First-principles data

formula; symmetry; system; functional; remark; result
B-Nb₂O₅; -; Co on the Nb site (CoNb); DD-RSH-CAM; this method missed its lab check on levels; "zero-phonon transition energy for electron capture by the q = -1 defect 2.66 eV; Franck–Condon relaxation energy on electron trapping by the -1 charge state 1.29 eV; mean phonon energy ħω for electron capture at q = -1 67 meV; Huang–Rhys factor (lower bound) for electron capture in the -1 charge state 19.2; classical electron capture barrier for charge state -1 0.36 eV; peak photon energy emitted if electron capture by the -1 charge state is radiative 1.37 eV"
a-InZnO (In:Zn = 1:2); -; "Zn atom (bonded to 4 O; 2.40 Å from the defect) at interstitial H (charge -1; as a hydroxyl; nearest metals Zn at 2.2 Å, Zn at 2.4 Å, Zn at 2.5 Å, Zn at 2.5 Å and Zn at 2.6 Å)"; LAK on r²SCAN geometries; "such values missed their lab check; a learned potential made the glass; it may ionize in a larger cell; metals trap two of the electrons, and in HSE06 such forms are almost never as stable as charge +1; includes a lasting rearrangement of the glass"; ⁶⁷Zn quadrupole coupling constant (C_Q) 25.0 MHz
Nb2N; P-31m; O trapped at a vacancy of N, the lowest of the inequivalent N sites; RPBE on rescaled r²SCAN geometries; "not checked against measurements; includes the vacancy's move to another kind of site"; "common logarithm of the vacancy content per matrix atom that puts half of the O in O–vacancy complexes at 100 °C -23.0; common logarithm of the vacancy content per matrix atom that puts half of the O in O–vacancy complexes at 400 °C -12.9; common logarithm of the vacancy content per matrix atom that puts half of the O in O–vacancy complexes at 800 °C -8.2"
bare Ir(111); -; ordered monolayer of the carboxylic acid C12H24O3 (R-COOH → RCOO* + ½ H2, R = 11-hydroxyundecyl), 3.93 molecules per nm², 1 per cell; r²SCAN+rVV10 on rev-vdW-DF2 geometries; not checked against measurements; surface work function prior to functionalisation 5.63 eV
β-Si3N4(0001) with 6.0 NH2 and 6.0 NH per nm²; -; "C atom (in C7H14HfN3; bonded to H, 2 C and Hf; one of 5 alike) of the adsorbed product of the step N-Hf(C5H5)(NMe2)2* + N2H4 → N-Hf(C5H5)(NMe2)(NHNH2)* + HNMe2 (earlier: HfCp(NMe2)3 binds at N-H and loses NMe2 as HNMe2), coverage 0.67 per nm²"; r²SCAN ΔSCF on r²SCAN+rVV10 geometries; "not checked against measurements; the product may have lower forms"; initial-state part of the C 1s shift (relative to C bonded to H, 2 C and Hf in gaseous HfCp(NMe2)3) -0.17 eV
RuAl; Pm3̄m, cubic; N adatom on the (110) surface, unreconstructed vicinal (5 4 1̄) surface, steps along [11̄1], 10.9 Å terraces, one N per 10.3 Å of step, N at the step bonded to 1 terrace, 1 step-edge and 1 step-foot Ru and 1 step-foot Al; PBEsol; converged only to about 0.04 eV; work function minus that of the bare surface 0.05 eV
amorphous In-Ga-Zn oxide (In:Ga:Zn = 2:1:2); -; "Zn atom (bonded to 4 O; 2.61 Å from the defect) at an O vacancy (charge 0; the missing O was bonded to 1 In, 1 Ga and 1 Zn; nearest metals Ga at 1.7 Å, Zn at 1.8 Å, Zn at 2.6 Å, In at 2.9 Å and Ga at 3.7 Å)"; LAK on r²SCAN geometries; "such values missed their lab check; a learned potential made the glass"; ⁶⁷Zn quadrupole coupling constant (C_Q) 21.7 MHz
dissociation of adsorbed Si₃H₈ into adsorbed SiH₃SiH₂SiH₂ and H on W-covered, Si-terminated tetragonal WSi₂(112) (18.5 W nm⁻²); -; 1.24 nm² surface supercell; r²SCAN+rVV10//rev-vdW-DF2; "the same calculation in rev-vdW-DF2 missed its lab check on clean surfaces' barriers; the layer is metastable; no saddle, as the path falls straight to the products; a reactant or product has no intact minimum; further bonds break past the saddle"; apparent activation energy along the proposed path, relative to the reactant in the gas phase -7.77 eV
clean Ta-terminated θ-TaN(0001); -; ordered monolayer of the thiol C12H26S (R-SH → RS* + ½ H2, R = dodecyl), 4.48 × 10¹⁴ molecules/cm², 1 per cell; rev-vdW-DF2; "this kind of calculation missed its lab check; such changes were mostly too negative"; work function shift ΔΦ on coating -1.98 eV
Ti(C₆H₆)₂(NH₃) adsorbate on the N/Ti-terminated TiN(100) facet; -; -; optB88-vdW//rev-vdW-DF2; the same calculation in rev-vdW-DF2 missed its lab check; reaction energy to form it from solid titanium and gaseous CH₄, NH₃ and H₂ 11.36 eV
amorphous Al2O3 on amorphous InGa3Zn2O8; -; "O atom (bonded to 1 H at 0.98 Å, 1 Ga at 1.91 Å and 1 Zn at 2.04 Å; bonded to the added H; 1.6 Å into the amorphous InGa3Zn2O8 from the interface) at Sn on Ga's site with added H (charge 0; 1.1 Å into the amorphous InGa3Zn2O8 from the interface) in a stack"; r²SCAN ΔSCF on HSE06 geometries; "atoms' shifts narrowly missed their lab check; one small model of the interface"; O 1s core-level shift (CLS) referenced to the same atom in the defect-free cell 0.88 eV
hexagonal La₂O₃; -; Ge–N defect pair (GeLa–NO), charge 0, at a 4-fold site of O, C1 but nearly Cs symmetry, local vibrational mode: the highest of 2 found about its light atoms, mainly a stretch of Ge-N; r2SCAN; its lab check passed, but had no case like this; change in harmonic vibrational frequency on ¹⁵N labelling of the ¹⁴N atom of the defect -22.0 1/cm
Si; -; interstitial Cl (Clᵢ), charge 0, spin 1/2, about C2 symmetry, nucleus: Si with 4 Si at 2.35 to 2.36 Å, 4.46 Å from the atom with the most spin, mean of 2 alike; PBEsol on HSE06 geometries; "the cell is far too small for this state; sensitive to the k-mesh; rough, as it's sensitive to the k-mesh; the isotropic part lacks core polarization"; "Si-29 contact hyperfine constant -14.8 MHz; anisotropic part b of the silicon-29 hyperfine interaction (where A∥ = a + 2b) -0.30 MHz"
solid Ga2(NHtBu)2(NMe2)4; -; P21/c molecular solid, 2 f.u. in each primitive cell, hypothetical packing borrowed from the analogous aluminum compound; rev-vdW-DF2; -; "mean distance between bonded gallium and nitrogen atoms 1.950 Å; min. intermol. H-H dist. 2.11 Å; smallest intermolecular C–H separation 2.80 Å; smallest intermolecular N–H separation 2.92 Å"
reaction AlH3(N(CH3)3)* → AlH2(N(CH3)3)* + H* on Al-terminated Al3Ta(110) precovered with 5.7 I per nm²; -; 1.4 nm² surface supercell; rev-vdW-DF2; the layer rearranges into a higher form than its reference, and a lower one may exist; "Al-H bond length in the transition state (breaking bond) 2.47 Å; magnitude of the TS imaginary frequency with the slab atoms held fixed 272 1/cm; Q_ads^TS (Bader, net) -0.11 e; ZPE correction to the forward barrier -0.07 eV"
Mg3CdTe4; P-43m; Re on Mg's site, an ordered alloy; DD-RSH-CAM; "spin-orbit coupling matters here, and is left out; less sure for a partly filled d or f shell"; "(+2/+1) charge transition level above the VBM 0.44 eV; (+2/+1) charge transition level below the CBM 2.92 eV; (+1/0) charge transition level above the VBM 1.08 eV; (+1/0) charge transition level below the CBM 2.28 eV"